Computed values

compound & symmetry & case & method & mean screening shift of As 3d5/2 [eV] \\
\hline
Hf15Ti4C16As4 & P-3m1 & element: As & r2SCAN & -0.25 \\